Computed values

SrRhGe2 (Cmcm) / r²SCAN / r2SCAN superconducting gap anisotropy on the Fermi surface: 36 % / r2SCAN superconducting coherence length in the clean limit: 149 nm / clean-limit London penetration depth (r2SCAN): 57 nm / λ × mean-squared phonon energy: 133 meV² / Allen-Dynes logarithmic average frequency ω_ln calculated with the r2SCAN functional: 10.7 meV
Rh₄GeAs₃ (Pm) / r²SCAN / r2SCAN superconducting gap anisotropy on the Fermi surface: 70 % / r2SCAN superconducting coherence length in the clean limit: 185 nm / clean-limit London penetration depth (r2SCAN): 81 nm / λ × mean-squared phonon energy: 174 meV² / Allen-Dynes logarithmic average frequency ω_ln calculated with the r2SCAN functional: 15.4 meV
TaZr₂C₃ (C2/m) / r²SCAN / r2SCAN superconducting gap anisotropy on the Fermi surface: 15 % / r2SCAN superconducting coherence length in the clean limit: 381 nm / clean-limit London penetration depth (r2SCAN): 44 nm / electron–phonon coupling constant times mean square phonon energy in r2SCAN: 1111 meV² / Allen-Dynes logarithmic average frequency ω_ln calculated with the r2SCAN functional: 33.3 meV
ZnNiLa₂ (P2₁/m) / r²SCAN / r2SCAN superconducting gap anisotropy on the Fermi surface: 45 % / r2SCAN superconducting coherence length in the clean limit: 155 nm / clean-limit London penetration depth (r2SCAN): 100 nm / electron–phonon coupling constant times mean square phonon energy in r2SCAN: 69 meV² / Allen-Dynes logarithmic average frequency ω_ln calculated with the r2SCAN functional: 8.0 meV
Th₃C₂O (Immm) / r²SCAN / r2SCAN superconducting gap anisotropy on the Fermi surface: 43 % / r2SCAN superconducting coherence length in the clean limit: 165 nm / clean-limit London penetration depth (r2SCAN): 48 nm / electron–phonon coupling constant times mean square phonon energy in r2SCAN: 581 meV² / logarithmic average phonon frequency ω_log: 24.4 meV
MoTa₂ (I4/mmm) / r²SCAN / r2SCAN superconducting gap anisotropy on the Fermi surface: 79 % / r2SCAN superconducting coherence length in the clean limit: 129 nm / intrinsic London penetration depth: 38 nm / electron–phonon coupling constant times mean square phonon energy in r2SCAN: 196 meV² / Allen-Dynes logarithmic average frequency ω_ln calculated with the r2SCAN functional: 12.0 meV
Ti₂CaN₃ (Immm) / r²SCAN / r2SCAN superconducting gap anisotropy on the Fermi surface: 202 % / r2SCAN superconducting coherence length in the clean limit: 793 nm / clean-limit London penetration depth (r2SCAN): 80 nm / electron–phonon coupling constant times mean square phonon energy in r2SCAN: 847 meV² / Allen-Dynes logarithmic average frequency ω_ln calculated with the r2SCAN functional: 37.9 meV
Tl₂AuDy (I4/mmm) / r²SCAN / r2SCAN superconducting gap anisotropy on the Fermi surface: 18 % / r2SCAN superconducting coherence length in the clean limit: 360 nm / clean-limit London penetration depth (r2SCAN): 50 nm / electron–phonon coupling constant times mean square phonon energy in r2SCAN: 39 meV² / Allen-Dynes logarithmic average frequency ω_ln calculated with the r2SCAN functional: 6.1 meV
HfZr5N6 (C2/m) / r²SCAN / r2SCAN superconducting gap anisotropy on the Fermi surface: 42 % / r2SCAN superconducting coherence length in the clean limit: 53 nm / clean-limit London penetration depth (r2SCAN): 35 nm / electron–phonon coupling constant times mean square phonon energy in r2SCAN: 1178 meV² / logarithmic average phonon frequency ω_log: 28.4 meV
GaPd₂Dy₂ (Immm) / r²SCAN / r2SCAN superconducting gap anisotropy on the Fermi surface: 78 % / r2SCAN superconducting coherence length in the clean limit: 571 nm / clean-limit London penetration depth (r2SCAN): 57 nm / λ × mean-squared phonon energy: 67.4 meV² / Allen-Dynes logarithmic average frequency ω_ln calculated with the r2SCAN functional: 9.9 meV
TiSc₂N₃ (I4/mmm) / r²SCAN / r2SCAN superconducting gap anisotropy on the Fermi surface: 319 % / r2SCAN superconducting coherence length in the clean limit: 506 nm / clean-limit London penetration depth (r2SCAN): 47 nm / λ × mean-squared phonon energy: 841 meV² / Allen-Dynes logarithmic average frequency ω_ln calculated with the r2SCAN functional: 34.7 meV
RuV₂N (P6₃/mmc) / r²SCAN / r2SCAN superconducting gap anisotropy on the Fermi surface: 30 % / r2SCAN superconducting coherence length in the clean limit: 174 nm / intrinsic London penetration depth: 53 nm / electron–phonon coupling constant times mean square phonon energy in r2SCAN: 548 meV² / Allen-Dynes logarithmic average frequency ω_ln calculated with the r2SCAN functional: 26.5 meV
full-Heusler Pd₂MgSb / r²SCAN / r2SCAN superconducting gap anisotropy on the Fermi surface: 73 % / r2SCAN superconducting coherence length in the clean limit: 242 nm / clean-limit London penetration depth (r2SCAN): 45 nm / electron–phonon coupling constant times mean square phonon energy in r2SCAN: 68 meV² / Allen-Dynes logarithmic average frequency ω_ln calculated with the r2SCAN functional: 6.4 meV / thermodynamic critical field H_c at 0 K: 23 mT
Al₃Pt₂PdPr₃ (P6̄2m) / r²SCAN / r2SCAN superconducting gap anisotropy on the Fermi surface: 31 % / r2SCAN superconducting coherence length in the clean limit: 264 nm / intrinsic London penetration depth: 73 nm / electron–phonon coupling constant times mean square phonon energy in r2SCAN: 129 meV² / Allen-Dynes logarithmic average frequency ω_ln calculated with the r2SCAN functional: 11.4 meV
NbSn2 (P6222) / r²SCAN / r2SCAN superconducting gap anisotropy on the Fermi surface: 22 % / r2SCAN superconducting coherence length in the clean limit: 44 nm / clean-limit London penetration depth (r2SCAN): 95 nm / electron–phonon coupling constant times mean square phonon energy in r2SCAN: 209 meV² / logarithmic average phonon frequency ω_log: 15.8 meV
HfZr5N4 (C2/m) / r²SCAN / r2SCAN superconducting gap anisotropy on the Fermi surface: 43 % / r2SCAN superconducting coherence length in the clean limit: 94 nm / clean-limit London penetration depth (r2SCAN): 73 nm / electron–phonon coupling constant times mean square phonon energy in r2SCAN: 645 meV² / Allen-Dynes logarithmic average frequency ω_ln calculated with the r2SCAN functional: 22.4 meV
TaZr₃C₄ (Pm3̄m) / r²SCAN / r2SCAN superconducting gap anisotropy on the Fermi surface: 45 % / r2SCAN superconducting coherence length in the clean limit: 452 nm / clean-limit London penetration depth (r2SCAN): 47 nm / electron–phonon coupling constant times mean square phonon energy in r2SCAN: 983 meV² / Allen-Dynes logarithmic average frequency ω_ln calculated with the r2SCAN functional: 30.2 meV
Ga₄Au₇Y₃ (C2/m) / r²SCAN / r2SCAN superconducting gap anisotropy on the Fermi surface: 37 % / r2SCAN superconducting coherence length in the clean limit: 170 nm / clean-limit London penetration depth (r2SCAN): 72 nm / λ × mean-squared phonon energy: 72.8 meV² / Allen-Dynes logarithmic average frequency ω_ln calculated with the r2SCAN functional: 5.9 meV
Al₅Pt₃Tb₂ (Cmc2₁) / r²SCAN / r2SCAN superconducting gap anisotropy on the Fermi surface: 53 % / r2SCAN superconducting coherence length in the clean limit: 416 nm / clean-limit London penetration depth (r2SCAN): 69 nm / λ × mean-squared phonon energy: 168 meV² / Allen-Dynes logarithmic average frequency ω_ln calculated with the r2SCAN functional: 11.7 meV
HfZr5Zn4 (P4/mmm) / r²SCAN / r2SCAN superconducting gap anisotropy on the Fermi surface: 151 % / r2SCAN superconducting coherence length in the clean limit: 117 nm / clean-limit London penetration depth (r2SCAN): 90 nm / electron–phonon coupling constant times mean square phonon energy in r2SCAN: 108 meV² / logarithmic average phonon frequency ω_log: 10.4 meV
Ti₂ScN₂ (Immm) / r²SCAN / r2SCAN superconducting gap anisotropy on the Fermi surface: 106 % / r2SCAN superconducting coherence length in the clean limit: 91 nm / clean-limit London penetration depth (r2SCAN): 61 nm / electron–phonon coupling constant times mean square phonon energy in r2SCAN: 1058 meV² / Allen-Dynes logarithmic average frequency ω_ln calculated with the r2SCAN functional: 38.4 meV / depairing current density J_d of the defect-free crystal: 29.6 MA/cm²
rock salt zirconium monoarsenide / r²SCAN / r2SCAN superconducting gap anisotropy on the Fermi surface: 68 % / r2SCAN superconducting coherence length in the clean limit: 72 nm / clean-limit London penetration depth (r2SCAN): 45 nm / electron–phonon coupling constant times mean square phonon energy in r2SCAN: 196 meV² / Allen-Dynes logarithmic average frequency ω_ln calculated with the r2SCAN functional: 12.5 meV
Ti₆Ge₅ (Ibam) / r²SCAN / r2SCAN superconducting gap anisotropy on the Fermi surface: 38 % / r2SCAN superconducting coherence length in the clean limit: 15 nm / clean-limit London penetration depth (r2SCAN): 128 nm / electron–phonon coupling constant times mean square phonon energy in r2SCAN: 383 meV² / Allen-Dynes logarithmic average frequency ω_ln calculated with the r2SCAN functional: 19.6 meV
La3Ni2B2N3 (I4/mmm) / r²SCAN / r2SCAN superconducting gap anisotropy on the Fermi surface: 69 % / r2SCAN superconducting coherence length in the clean limit: 360 nm / clean-limit London penetration depth (r2SCAN): 57 nm / electron–phonon coupling constant times mean square phonon energy in r2SCAN: 651 meV² / Allen-Dynes logarithmic average frequency ω_ln calculated with the r2SCAN functional: 26.7 meV / depairing current density J_d of the defect-free crystal: 8.7 MA/cm²